First-principles data

Formula	System	Method	Remark	Trap level Et − Ev (0/2−) [eV]
4H-SiC	Fe at the C position, site 2a, first coordination shell 4 × Si, average site–Si distance 1.89 Å	G0W0 from r2SCAN + r2SCAN relaxation energies	less sure for a partly filled d or f shell; a charge may not be stable; the host's gap may be too narrow; not converged with the cell's size; not checked against measurements	3.22